Relaxed structures from a DFT study of interstitial H near the interface of SiO2 on Si0.75Ge0.25(110) strained to Si

They can include metastable forms and reference structures, such as a clean host or a free molecule. Learned potentials proposed many of the starting structures, and made any amorphous part.

A periodic cell (Ge24H7O73Si128, charge -1), relaxed in r2SCAN:
232
Lattice="10.8886 0 0 0 11.5491 0 -0.1192 0.8476 31.2664" pbc="T T T"
Si 1.496 4.101 0.53
Si 1.484 0.33 0.611
Si 7.925 2.164 0.621
Si 7.955 6.08 0.615
Si 1.452 7.905 0.641
Si 2.85 6.043 0.669
Si 2.716 9.887 0.699
Si 6.624 0.216 0.843
Si 2.892 2.21 0.762
Si 6.671 4.137 0.826
Si 6.702 8.038 0.83
Si 8.068 9.937 0.795
Si 9.482 2.205 2.445
Si 0.008 4.123 2.443
Si -0.007 0.306 2.496
Si 9.48 6.026 2.452
Ge 0.002 7.953 2.559
Si 9.527 9.927 2.614
Si 4.014 6.049 2.704
Si 3.976 9.907 2.688
Si 5.337 0.25 2.773
Si 4.032 2.184 2.78
Ge 5.391 4.125 2.802
Ge 5.383 7.996 2.782
Si 1.223 0.271 4.536
Si 8.146 2.194 4.456
Si 1.269 4.159 4.482
Si 8.186 6.043 4.487
Si 6.768 0.29 4.612
Ge 2.6 2.2 4.64
Si 2.653 6.046 4.597
Si 1.282 7.943 4.604
Ge 2.629 9.901 4.631
Ge 8.169 9.904 4.596
Si 6.84 4.129 4.655
Si 6.807 7.946 4.664
Si 10.834 0.244 6.503
Ge 9.446 2.168 6.473
Ge 10.851 4.149 6.489
Si 4.06 6.041 6.506
Si 9.477 6.086 6.463
Si 10.845 7.977 6.546
Si 5.44 0.255 6.557
Ge 4.057 2.207 6.591
Si 5.453 4.143 6.555
Si 5.416 7.969 6.567
Si 4.061 9.896 6.562
Si 9.493 9.888 6.577
Ge 8.106 6.058 8.426
Ge 1.321 0.265 8.469
Si 6.769 0.262 8.49
Si 2.68 2.218 8.532
Si 8.106 2.186 8.463
Si 1.311 4.104 8.48
Si 6.753 4.099 8.497
Ge 2.696 6.047 8.48
Si 1.313 7.992 8.48
Si 6.728 8.001 8.524
Si 2.716 9.871 8.503
Si 8.127 9.894 8.497
Si 9.46 2.183 10.392
Si -0.035 4.08 10.411
Si 4.051 6.081 10.444
Ge 9.517 6.057 10.41
Si -0.006 8.014 10.44
Si 9.487 9.896 10.42
Ge 5.384 11.81 10.449
Si 10.831 11.818 10.437
Si 3.992 2.199 10.466
Ge 5.397 4.124 10.469
Si 5.406 7.982 10.479
Si 4.011 9.858 10.476
Si 8.112 2.189 12.325
Si 2.663 2.185 12.397
Si 1.295 4.093 12.355
Si 6.754 4.086 12.431
Ge 8.107 6.047 12.4
Ge 2.658 6.055 12.378
Si 1.287 8.014 12.418
Si 6.713 7.985 12.442
Si 2.685 9.896 12.43
Ge 8.131 9.897 12.394
Si 1.324 11.805 12.357
Si 6.746 11.837 12.41
Si 4.038 2.173 14.312
Ge 9.428 2.215 14.299
Si -0.035 4.12 14.284
Si 9.516 6.049 14.317
Ge -0.02 11.812 14.328
Si 5.4 11.825 14.347
Si 5.425 4.064 14.379
Ge 4.067 6.043 14.38
Si 5.393 8.02 14.408
Si 10.828 7.981 14.361
Si 4.009 9.92 14.41
Si 9.474 9.88 14.372
Si 1.371 4.076 16.17
Ge 8.076 6.011 16.215
Si 8.056 9.938 16.247
Si 6.781 11.899 16.247
Si 2.739 2.175 16.259
Si 6.78 4.004 16.295
Si 2.657 6.02 16.308
Si 1.308 11.863 16.321
Ge 1.272 7.98 16.375
Si 6.731 8.011 16.357
Si 2.672 9.936 16.398
Ge 8.359 2.172 16.483
Si 9.507 5.92 18.096
Si 4.081 2.187 18.209
Si 5.399 4.129 18.225
Si 0.218 4.185 18.174
Si 4.04 6.041 18.203
Si 9.387 9.992 18.157
Si 5.443 11.817 18.183
Si 5.336 7.964 18.307
Si 10.637 7.985 18.272
Si -0.027 11.81 18.278
Si 4.03 9.969 18.37
Si 9.976 2.324 19
O 8.403 2.795 19.298
H 3.158 2.152 19.385
O 1.307 4.503 19.388
O 8.525 5.542 19.377
O 8.486 10.111 19.545
O 0.997 11.416 19.52
O 6.388 11.745 19.543
O 6.263 4.204 19.647
O 3.267 6.175 19.665
O 6.128 7.699 19.76
O 3.252 10.176 19.834
Si 7.85 4.174 19.935
H 10.521 2.272 20.407
Si 2.051 5.455 20.444
Si 7.393 10.872 20.447
Si 0.308 7.942 20.548
Si 1.867 10.591 20.581
O 1.055 6.578 21.04
O 1.132 9.239 21.084
H 9.88 7.978 21.22
Si 6.128 8.19 21.291
O 6.637 9.728 21.313
O 8.229 4.139 21.492
O 8.074 11.901 21.498
O 2.596 4.585 21.684
O 2.001 11.481 21.926
O 4.656 8.18 21.987
O 7.029 7.221 22.258
O 3.132 2.137 22.567
O 5.016 3.996 22.61
Si 3.416 3.722 22.739
Si 8.748 4.595 22.928
Si 7.728 0.826 23
O 9.216 6.153 23.008
Si 2.135 1 23.129
O 6.639 2.007 23.05
O 10.001 3.705 23.403
Si 8.132 7.276 23.458
O 0.755 1.684 23.641
Si 6.133 3.416 23.639
Si 4.484 8.322 23.587
O 8.459 8.869 23.643
O 9.085 1.248 23.746
O 7.057 11.157 23.792
O 7.428 4.36 23.864
O 3.259 9.293 23.952
Si 10.245 2.288 24.148
H 0.444 9.627 24.086
O 4.14 6.859 24.214
O 5.859 8.905 24.233
O 2.978 4.064 24.273
Si 7.263 9.698 24.403
O 2.737 11.78 24.43
O 0.846 9.934 24.902
Si 2.43 10.268 24.943
O 7.828 6.858 25.02
O 5.38 3.28 25.079
Si 3.926 3.809 25.57
Si 3.616 6.699 25.743
O 10.13 2.548 25.756
O 2.014 6.943 25.831
O 7.613 9.903 25.97
O 10.281 7.153 26.113
O 9.059 4.887 26.318
O 4.025 5.244 26.325
Si 8.805 6.484 26.262
O 3.274 2.692 26.521
O 2.882 10.057 26.489
H 6.704 12.247 26.465
O 4.365 7.859 26.574
Si 9.465 3.447 26.928
Si 0.805 7.059 26.895
Si 6.788 10.882 26.981
O 5.322 10.275 27.178
Si 4.072 9.288 27.271
O 8.135 2.801 27.607
O 8.117 7.043 27.612
O 1.368 1.328 27.781
Si 2.647 2.297 27.942
O 0.875 5.79 27.879
O 1.026 8.327 27.862
O 10.481 3.601 28.185
O 7.484 10.88 28.442
O 9.864 12.039 28.543
O 2.174 3.651 28.703
O 9.691 9.436 28.699
O 3.727 1.494 28.846
Si 0.79 4.487 28.802
O 3.847 8.904 28.833
O 7.367 4.955 28.905
Si 7.452 3.356 28.97
Si 7.412 6.555 28.973
Si 0.37 9.194 29.036
Si 0.539 12.138 28.951
O 5.929 2.837 29.057
O 5.906 7.152 29.067
O 1.118 10.632 29.114
Si 8.939 10.817 29.088
Si 4.754 8.001 29.835
Si 4.798 2.07 29.909
O 8.303 2.918 30.292
O 8.304 6.985 30.272
O 0.659 1.345 30.381
O 0.541 4.875 30.355
O 0.489 8.521 30.5
O 3.769 6.994 30.64
O 8.866 10.908 30.695
O 5.513 0.908 30.775
O 5.507 9.011 30.847
H 3.543 10.751 30.827
O 3.999 3.062 30.908
H 5.578 5.034 30.975

A periodic cell (Ge24H7O73Si128, charge -1), relaxed in r2SCAN:
232
Lattice="10.8886 0 0 0 11.5491 0 -0.1192 0.8476 31.2664" pbc="T T T"
Si 1.478 0.316 0.627
Si 7.918 2.156 0.643
Si 1.493 4.092 0.56
Si 7.954 6.068 0.633
Si 2.849 6.032 0.688
Si 1.447 7.895 0.656
Si 2.713 9.876 0.708
Si 2.884 2.197 0.783
Si 6.665 4.128 0.841
Si 6.7 8.027 0.847
Si 8.062 9.927 0.814
Si 6.619 0.207 0.857
Si 10.876 0.292 2.507
Si 9.479 2.19 2.458
Si 0 4.107 2.457
Si 9.478 6.012 2.466
Ge -0.001 7.939 2.571
Si 9.524 9.913 2.626
Si 4.012 6.039 2.719
Si 3.973 9.895 2.694
Si 5.333 0.237 2.786
Si 4.03 2.17 2.793
Ge 5.385 4.112 2.815
Ge 5.38 7.985 2.796
Si 1.221 0.257 4.54
Si 8.149 2.177 4.471
Si 1.266 4.149 4.493
Si 8.183 6.03 4.502
Si 6.771 0.277 4.62
Ge 2.594 2.186 4.65
Si 2.65 6.034 4.613
Si 1.278 7.926 4.611
Ge 2.626 9.885 4.635
Ge 8.167 9.888 4.61
Si 6.843 4.113 4.664
Si 6.805 7.93 4.677
Si 10.837 0.229 6.511
Ge 9.457 2.161 6.49
Ge 10.857 4.145 6.504
Si 4.067 6.029 6.507
Si 9.477 6.075 6.468
Si 5.443 0.241 6.566
Ge 4.063 2.198 6.596
Si 5.458 4.133 6.562
Si 5.417 7.957 6.576
Si 10.849 7.96 6.55
Si 4.066 9.885 6.565
Si 9.501 9.874 6.587
Ge 8.108 6.05 8.428
Ge 1.33 0.258 8.473
Si 6.781 0.253 8.492
Si 2.69 2.211 8.539
Si 8.114 2.182 8.48
Si 1.321 4.093 8.483
Si 6.761 4.091 8.496
Ge 2.704 6.037 8.48
Si 1.325 7.989 8.476
Si 6.736 8.002 8.527
Si 2.726 9.866 8.504
Si 8.138 9.887 8.508
Si 9.486 2.178 10.397
Si -0.016 4.069 10.414
Si 4.071 6.082 10.444
Ge 9.546 6.055 10.401
Si 0.011 8.013 10.438
Si 9.511 9.894 10.415
Si -0.039 11.813 10.444
Ge 5.398 11.806 10.445
Si 4.004 2.192 10.466
Ge 5.405 4.113 10.465
Si 5.419 7.98 10.484
Si 4.027 9.856 10.459
Si 8.129 2.184 12.325
Si 2.675 2.185 12.4
Si 1.314 4.102 12.356
Si 6.782 4.094 12.416
Ge 2.674 6.063 12.366
Ge 8.134 6.052 12.386
Si 1.297 8.014 12.401
Si 6.733 7.982 12.434
Si 2.704 9.883 12.411
Ge 8.151 9.893 12.389
Si 1.346 11.799 12.358
Si 6.767 11.838 12.399
Ge 9.541 2.222 14.25
Si 4.061 2.186 14.315
Si 5.43 4.086 14.342
Si 0.017 4.163 14.312
Ge 4.095 6.07 14.343
Si 9.547 6.071 14.292
Si -0.023 7.992 14.346
Si 5.405 11.826 14.319
Si 5.419 8.04 14.396
Si 4.029 9.924 14.389
Si 9.488 9.871 14.373
Ge 0.024 11.774 14.359
Ge 8.185 2.204 16.249
Si 1.44 4.096 16.184
Ge 8.092 6.076 16.18
Si 6.745 11.817 16.236
Si 2.78 2.178 16.273
Si 6.746 4.121 16.277
Si 2.715 6.036 16.286
Si 8.089 9.917 16.263
Si 1.374 11.848 16.333
Ge 1.324 8 16.369
Si 6.696 8.038 16.39
Si 2.76 9.942 16.405
Si 9.53 5.952 18.021
Si 9.742 2.296 18.063
Si 0.181 4.206 18.113
Si 4.112 2.197 18.219
Si 5.405 4.144 18.224
Si 4.01 6.031 18.219
Si 9.427 9.956 18.164
Si 0.001 11.781 18.245
Si 5.487 11.836 18.203
Si 10.69 7.974 18.27
Si 5.304 7.968 18.358
Si 4.043 10.005 18.42
O 8.589 5.482 19.33
H 3.217 2.171 19.418
O 8.462 2.685 19.37
H 7.8 1.963 19.489
O 1.022 4.367 19.543
O 6.596 11.904 19.485
O 6.321 4.125 19.648
O 3.116 6.001 19.609
O 8.548 10.103 19.576
O 0.857 11.6 19.646
O 6.12 7.675 19.798
O 3.159 10.315 19.803
Si 7.882 4.211 19.965
Si 7.453 10.893 20.442
Si 1.908 5.368 20.462
Si 0.283 7.947 20.545
Si 1.785 10.668 20.595
O 1.091 9.274 21.021
O 1.015 6.578 21.057
H 9.858 7.994 21.219
O 6.583 9.791 21.246
Si 6.105 8.235 21.304
O 8.317 4.108 21.485
O 8.111 11.917 21.518
O 2.494 4.534 21.709
O 4.637 8.24 22.003
O 1.962 11.482 21.975
O 7.013 7.279 22.274
O 3.116 2.116 22.613
O 4.959 3.998 22.584
Si 3.361 3.708 22.755
Si 7.716 0.847 23.016
O 6.626 2.033 23
Si 8.742 4.616 22.953
O 9.188 6.178 22.996
Si 2.098 0.994 23.176
O 9.978 3.735 23.468
Si 8.116 7.306 23.477
Si 6.089 3.428 23.607
Si 4.454 8.351 23.609
O 0.724 1.712 23.657
O 8.435 8.898 23.67
O 9.046 1.29 23.787
O 7.373 4.397 23.806
O 7.023 11.177 23.779
O 3.217 9.296 23.989
Si 10.226 2.305 24.198
O 4.127 6.874 24.213
O 5.833 8.935 24.248
O 2.949 4.072 24.288
Si 7.236 9.729 24.424
O 2.693 11.791 24.487
O 0.791 10.086 24.826
H 0.37 9.225 24.856
O 7.835 6.864 25.032
Si 2.389 10.276 24.982
O 5.357 3.281 25.052
Si 3.909 3.809 25.576
Si 3.616 6.707 25.749
O 10.129 2.547 25.8
O 2.01 6.959 25.846
O 7.594 9.949 25.981
O 10.29 7.157 26.11
O 9.061 4.887 26.325
O 4.022 5.247 26.321
Si 8.807 6.485 26.28
H 6.66 0.723 26.498
O 3.273 2.689 26.529
O 2.859 10.025 26.515
O 4.375 7.859 26.574
Si 0.805 7.037 26.924
Si 9.453 3.449 26.966
Si 6.762 10.907 27.013
O 5.303 10.281 27.195
Si 4.066 9.277 27.294
O 8.116 2.801 27.62
O 8.126 7.047 27.627
O 1.365 1.318 27.782
O 0.873 5.761 27.881
O 1.002 8.316 27.874
Si 2.645 2.283 27.952
O 10.463 3.6 28.221
O 7.474 10.895 28.459
O 9.86 12.039 28.551
O 2.169 3.637 28.708
O 9.678 9.439 28.705
O 3.73 1.48 28.845
Si 0.788 4.47 28.832
O 3.84 8.879 28.846
O 7.366 4.954 28.896
Si 7.434 3.356 28.99
Si 7.41 6.553 28.99
Si 0.536 12.132 28.96
O 5.91 2.842 29.063
O 5.902 7.146 29.066
Si 0.354 9.189 29.056
O 1.11 10.622 29.111
Si 8.932 10.822 29.107
Si 4.789 2.063 29.923
Si 4.752 7.983 29.855
O 8.288 2.915 30.304
O 8.301 6.978 30.284
O 0.666 1.34 30.384
O 0.547 4.876 30.373
O 0.48 8.511 30.51
O 3.766 6.974 30.65
O 8.862 10.905 30.709
O 5.514 0.904 30.779
H 3.53 10.741 30.827
O 3.978 3.05 30.911
O 5.508 8.997 30.854
H 5.581 5.02 30.98

A periodic cell (Ge24H7O73Si128, charge +1), relaxed in r2SCAN:
232
Lattice="10.8886 0 0 0 11.5491 0 -0.1192 0.8476 31.2664" pbc="T T T"
Si 1.49 0.327 0.618
Si 7.929 2.165 0.634
Si 1.507 4.101 0.552
Si 7.965 6.082 0.628
Si 2.859 6.042 0.679
Si 1.46 7.904 0.651
Si 2.722 9.886 0.702
Si 2.896 2.207 0.776
Si 6.68 4.139 0.835
Si 6.711 8.039 0.841
Si 8.073 9.94 0.806
Si 6.63 0.218 0.853
Si 0 0.306 2.505
Si 9.492 2.204 2.455
Si 0.015 4.123 2.459
Si 9.492 6.027 2.463
Ge 0.012 7.953 2.569
Si 9.538 9.927 2.621
Si 4.025 6.051 2.713
Si 3.984 9.907 2.691
Si 5.343 0.249 2.781
Si 4.043 2.183 2.789
Ge 5.398 4.125 2.809
Ge 5.391 7.997 2.792
Si 1.234 0.271 4.541
Si 8.155 2.194 4.463
Si 1.281 4.16 4.491
Si 8.194 6.044 4.491
Si 6.78 0.289 4.615
Ge 2.608 2.2 4.645
Si 2.662 6.047 4.603
Si 1.294 7.944 4.609
Ge 2.638 9.902 4.633
Ge 8.179 9.904 4.6
Si 6.851 4.129 4.658
Si 6.819 7.947 4.669
Si 10.844 0.244 6.507
Ge 9.461 2.169 6.476
Ge 10.861 4.149 6.494
Si 4.074 6.042 6.504
Si 9.491 6.087 6.462
Si 10.855 7.978 6.549
Si 5.45 0.256 6.556
Ge 4.069 2.206 6.59
Si 5.462 4.143 6.554
Si 5.426 7.971 6.568
Si 4.074 9.898 6.56
Si 9.505 9.888 6.578
Ge 8.114 6.06 8.418
Ge 1.337 0.265 8.469
Si 6.784 0.263 8.485
Si 2.693 2.218 8.531
Si 8.118 2.187 8.463
Si 1.327 4.104 8.48
Si 6.767 4.1 8.492
Ge 2.708 6.047 8.472
Si 1.33 7.993 8.476
Si 6.741 8.003 8.522
Si 2.729 9.872 8.499
Si 8.137 9.895 8.495
Si 9.481 2.185 10.389
Si -0.021 4.083 10.41
Si 4.069 6.081 10.428
Ge 9.535 6.059 10.392
Si 0.009 8.015 10.432
Si 9.504 9.895 10.413
Ge 5.396 11.812 10.438
Si 10.844 11.816 10.436
Si 4.004 2.199 10.465
Ge 5.409 4.121 10.46
Si 5.42 7.983 10.477
Si 4.027 9.86 10.468
Si 8.12 2.188 12.314
Si 2.67 2.185 12.396
Si 1.311 4.099 12.353
Si 6.774 4.094 12.418
Ge 2.668 6.061 12.351
Ge 8.129 6.052 12.379
Si 1.301 8.017 12.408
Si 6.731 7.986 12.436
Si 2.699 9.896 12.419
Ge 8.149 9.892 12.385
Si 1.336 11.802 12.356
Si 6.766 11.83 12.392
Ge 9.522 2.214 14.235
Si 4.044 2.17 14.309
Si 5.413 4.07 14.339
Si 0.001 4.151 14.302
Ge 4.077 6.057 14.34
Si 9.526 6.066 14.302
Ge 0.008 11.771 14.347
Si 5.406 11.822 14.31
Si -0.028 7.983 14.362
Si 5.41 8.023 14.398
Si 4.022 9.915 14.393
Si 9.475 9.859 14.374
Ge 8.172 2.198 16.236
Si 1.425 4.079 16.182
Ge 8.066 6.062 16.185
Si 6.747 11.816 16.237
Si 2.766 2.16 16.27
Si 6.721 4.105 16.288
Si 2.703 6.024 16.279
Si 8.074 9.9 16.265
Si 1.352 11.837 16.332
Ge 1.308 7.979 16.378
Si 6.674 8.019 16.394
Si 2.734 9.926 16.405
Si 9.506 5.945 18.032
Si 9.694 2.273 18.095
Si 0.159 4.195 18.115
Si 4.095 2.176 18.226
Si 5.392 4.122 18.244
Si 3.996 6.009 18.223
Si 9.399 9.94 18.179
Si 5.487 11.829 18.211
Si 10.672 7.962 18.275
Si -0.02 11.761 18.266
Si 5.285 7.947 18.381
Si 4.037 9.996 18.423
O 8.562 5.466 19.325
H 3.189 2.15 19.413
O 8.467 2.66 19.393
O 1.004 4.326 19.534
O 6.594 11.89 19.48
H 7.832 1.927 19.578
O 3.054 5.995 19.571
O 8.527 10.081 19.583
O 0.854 11.573 19.641
O 6.316 4.088 19.652
O 6.106 7.663 19.805
O 3.153 10.311 19.789
Si 7.872 4.2 19.991
Si 1.884 5.337 20.463
Si 7.439 10.88 20.46
Si 0.276 7.929 20.561
Si 1.787 10.654 20.607
O 0.976 6.538 21.046
O 1.111 9.245 21.006
H 9.843 7.999 21.212
O 6.558 9.781 21.241
Si 6.093 8.22 21.322
O 8.326 4.099 21.495
O 8.104 11.918 21.508
O 2.502 4.511 21.688
O 4.621 8.223 22.004
O 1.96 11.475 21.971
O 7.014 7.268 22.272
O 3.119 2.105 22.597
O 4.962 3.991 22.575
Si 3.367 3.694 22.756
Si 7.719 0.847 23.02
O 6.636 2.037 22.989
Si 8.747 4.616 22.971
O 9.188 6.178 22.988
Si 2.102 0.99 23.181
O 9.983 3.732 23.471
Si 8.117 7.305 23.482
O 0.729 1.711 23.647
Si 6.089 3.426 23.609
Si 4.445 8.345 23.617
O 8.429 8.898 23.659
O 9.056 1.285 23.776
O 7.371 4.4 23.807
O 7.022 11.173 23.767
O 3.21 9.294 23.987
Si 10.233 2.3 24.202
O 4.125 6.869 24.219
O 5.832 8.932 24.233
O 2.949 4.062 24.282
Si 7.233 9.728 24.422
O 2.699 11.785 24.482
O 0.787 10.097 24.821
H 0.342 9.256 24.948
O 5.354 3.272 25.048
O 7.845 6.864 25.035
Si 2.385 10.273 24.987
Si 3.908 3.805 25.577
O 10.134 2.541 25.801
Si 3.622 6.705 25.759
O 2.018 6.961 25.859
O 7.591 9.95 25.977
O 10.301 7.167 26.115
O 9.078 4.89 26.321
O 4.026 5.242 26.32
Si 8.822 6.487 26.283
H 6.67 0.729 26.496
O 3.27 2.689 26.531
O 2.855 10.017 26.518
O 4.387 7.859 26.578
Si 0.813 7.042 26.934
Si 9.463 3.451 26.965
Si 6.763 10.912 27.009
O 5.301 10.292 27.188
Si 4.071 9.28 27.293
O 8.123 2.81 27.618
O 8.14 7.049 27.629
O 1.37 1.32 27.791
O 0.874 5.768 27.896
O 1.009 8.321 27.886
Si 2.649 2.288 27.958
O 10.471 3.6 28.223
O 7.474 10.895 28.458
O 9.862 12.044 28.55
O 2.174 3.64 28.72
O 9.681 9.441 28.709
Si 0.792 4.472 28.835
O 3.85 8.886 28.848
O 3.735 1.489 28.855
O 7.381 4.962 28.915
Si 7.447 3.363 28.988
Si 7.427 6.561 28.991
Si 0.536 12.137 28.963
O 5.924 2.85 29.07
O 5.921 7.158 29.076
Si 0.355 9.195 29.061
O 1.11 10.629 29.13
Si 8.934 10.827 29.1
Si 4.801 2.072 29.922
Si 4.765 7.993 29.853
O 8.302 2.918 30.304
O 8.319 6.989 30.288
O 0.66 1.348 30.391
O 0.547 4.875 30.381
O 0.477 8.52 30.522
O 3.784 6.982 30.656
O 8.869 10.915 30.707
O 5.521 0.912 30.785
H 3.553 10.75 30.833
O 3.999 3.06 30.921
O 5.511 9.009 30.863
H 5.586 5.033 30.985

A periodic cell (Ge24H7O73Si128, charge +1), relaxed in r2SCAN:
232
Lattice="10.8886 0 0 0 11.5491 0 -0.1192 0.8476 31.2664" pbc="T T T"
Si 1.512 4.099 0.549
Si 1.493 0.326 0.611
Si 7.933 2.164 0.628
Si 7.97 6.08 0.619
Si 1.465 7.903 0.647
Si 2.864 6.041 0.676
Si 2.727 9.885 0.696
Si 6.635 0.217 0.847
Si 2.9 2.205 0.77
Si 6.685 4.138 0.829
Si 6.717 8.037 0.835
Si 8.078 9.938 0.801
Si 9.497 2.204 2.448
Si 0.005 0.305 2.499
Si 0.019 4.123 2.453
Si 9.497 6.027 2.456
Ge 0.017 7.953 2.565
Si 9.543 9.927 2.615
Si 4.031 6.051 2.708
Si 3.99 9.907 2.686
Si 5.349 0.249 2.776
Si 4.048 2.183 2.783
Ge 5.403 4.125 2.803
Ge 5.397 7.997 2.786
Si 1.24 0.272 4.535
Si 8.16 2.195 4.456
Si 1.286 4.161 4.485
Si 8.2 6.045 4.485
Si 6.785 0.29 4.61
Ge 2.613 2.201 4.639
Si 2.667 6.048 4.598
Si 1.299 7.945 4.604
Ge 2.644 9.903 4.627
Ge 8.184 9.905 4.595
Si 6.857 4.131 4.652
Si 6.825 7.948 4.663
Si 10.85 0.246 6.501
Ge 9.466 2.171 6.47
Si 5.468 4.145 6.549
Ge -0.022 4.152 6.488
Si 4.08 6.044 6.499
Si 9.496 6.089 6.457
Si 10.861 7.981 6.544
Si 5.455 0.259 6.551
Ge 4.075 2.209 6.584
Si 5.432 7.973 6.562
Si 4.08 9.9 6.555
Si 9.512 9.891 6.572
Ge 8.121 6.063 8.413
Ge 1.343 0.269 8.464
Si 6.79 0.267 8.479
Si 2.699 2.222 8.524
Si 8.124 2.191 8.456
Si 1.332 4.108 8.473
Si 6.774 4.103 8.486
Ge 2.715 6.051 8.467
Si 1.336 7.996 8.472
Si 6.747 8.007 8.516
Si 2.734 9.875 8.494
Si 8.143 9.899 8.488
Si 9.486 2.189 10.382
Si -0.015 4.088 10.403
Si 4.075 6.086 10.423
Ge 9.54 6.063 10.389
Si 0.015 8.019 10.428
Si 9.511 9.899 10.405
Si -0.038 11.82 10.43
Ge 5.401 11.816 10.432
Si 4.011 2.204 10.458
Ge 5.416 4.126 10.455
Si 5.426 7.987 10.47
Si 4.033 9.864 10.463
Si 8.127 2.194 12.307
Si 1.317 4.104 12.346
Ge 2.675 6.065 12.346
Si 2.676 2.189 12.387
Si 6.779 4.099 12.415
Ge 8.135 6.057 12.377
Si 1.307 8.021 12.405
Si 6.736 7.99 12.43
Si 2.705 9.901 12.415
Ge 8.155 9.896 12.376
Si 1.343 11.806 12.351
Si 6.773 11.835 12.385
Ge 9.528 2.219 14.227
Si 4.05 2.176 14.3
Si 5.419 4.076 14.337
Si 0.006 4.157 14.292
Ge 4.08 6.061 14.338
Si 9.53 6.071 14.303
Ge 0.015 11.778 14.342
Si 5.409 11.826 14.302
Si -0.019 7.987 14.361
Si 5.414 8.026 14.391
Si 4.027 9.919 14.391
Si 9.485 9.864 14.36
Si 2.752 2.169 16.247
Ge 8.211 2.216 16.242
Si 1.417 4.09 16.178
Ge 8.077 6.055 16.191
Si 6.79 11.833 16.207
Si 6.728 4.1 16.282
Si 2.705 6.024 16.276
Si 8.084 9.894 16.251
Si 1.342 11.845 16.341
Ge 1.309 7.979 16.387
Si 6.684 8.015 16.382
Si 2.731 9.938 16.403
Si 0.156 4.17 18.113
Si 9.493 5.915 18.058
Si 5.427 11.849 18.101
Si 4.079 2.211 18.202
Si 9.622 2.293 18.189
Si 3.997 6.007 18.22
Si 9.422 9.942 18.152
Si 5.418 4.133 18.256
Si 10.658 7.945 18.276
Si -0.037 11.794 18.272
Si 5.294 7.942 18.365
Si 4.041 9.987 18.426
O 8.438 2.633 19.347
O 8.542 5.434 19.33
H 3.197 2.117 19.403
H 7.094 1.279 19.528
O 1.032 4.32 19.516
O 8.497 10.087 19.542
O 6.601 11.964 19.518
O 3.065 6.007 19.575
O 0.857 11.566 19.636
O 6.317 4.077 19.658
O 6.102 7.664 19.796
O 3.179 10.338 19.792
Si 7.908 4.083 19.945
Si 1.89 5.335 20.454
Si 7.49 10.837 20.512
Si 0.286 7.928 20.554
Si 1.796 10.657 20.599
O 0.974 6.532 21.037
O 1.145 9.234 20.986
H 9.863 8.024 21.223
O 6.518 9.787 21.213
Si 6.071 8.205 21.313
O 8.331 4.056 21.476
O 8.123 11.889 21.537
O 2.505 4.513 21.684
O 4.605 8.223 21.998
O 1.958 11.471 21.969
O 7.002 7.276 22.266
O 3.115 2.102 22.591
O 4.961 3.983 22.566
Si 3.366 3.691 22.749
Si 8.744 4.6 22.931
Si 7.72 0.847 23.046
O 6.628 2.023 22.984
O 9.177 6.168 22.954
Si 2.098 0.989 23.176
O 9.983 3.737 23.471
Si 8.117 7.293 23.467
O 0.724 1.709 23.64
Si 6.091 3.424 23.596
Si 4.436 8.342 23.615
O 8.423 8.891 23.644
O 9.053 1.29 23.797
O 7.374 4.393 23.787
O 7.023 11.163 23.775
O 3.204 9.293 23.986
Si 10.236 2.311 24.202
O 4.122 6.865 24.213
O 5.826 8.929 24.225
O 2.952 4.057 24.278
Si 7.231 9.712 24.423
O 2.693 11.783 24.479
O 0.782 10.093 24.824
O 5.359 3.271 25.038
O 7.852 6.857 25.021
H 0.338 9.255 24.971
Si 2.38 10.272 24.986
Si 3.914 3.801 25.57
O 10.149 2.546 25.802
Si 3.622 6.7 25.755
O 2.018 6.954 25.855
O 7.592 9.928 25.977
O 10.303 7.167 26.109
O 9.083 4.888 26.322
O 4.031 5.238 26.314
Si 8.824 6.484 26.275
O 3.278 2.685 26.526
O 2.854 10.016 26.516
H 6.688 12.265 26.486
O 4.386 7.858 26.57
Si 0.813 7.036 26.93
Si 9.468 3.45 26.965
Si 6.768 10.9 27.006
O 5.3 10.291 27.179
Si 4.071 9.277 27.288
O 8.126 2.806 27.611
O 8.137 7.048 27.618
O 1.374 1.317 27.784
O 0.872 5.76 27.888
O 1.013 8.314 27.883
Si 2.652 2.284 27.952
O 10.47 3.594 28.227
O 7.477 10.882 28.455
O 9.865 12.037 28.543
O 2.177 3.636 28.714
O 9.685 9.435 28.704
Si 0.794 4.468 28.832
O 3.853 8.884 28.843
O 3.737 1.485 28.85
O 7.382 4.959 28.905
Si 7.449 3.36 28.981
Si 7.428 6.558 28.982
Si 0.539 12.133 28.956
O 5.926 2.846 29.062
O 5.922 7.155 29.069
Si 0.36 9.191 29.057
O 1.114 10.625 29.123
Si 8.938 10.82 29.096
Si 4.769 7.991 29.848
Si 4.804 2.069 29.916
O 8.304 2.917 30.297
O 8.321 6.986 30.278
O 0.663 1.343 30.384
O 0.554 4.875 30.377
O 0.481 8.518 30.519
O 3.788 6.981 30.652
O 8.875 10.912 30.702
O 5.526 0.91 30.779
H 3.558 10.749 30.827
O 4.003 3.058 30.915
O 5.517 9.008 30.856
H 5.59 5.031 30.978
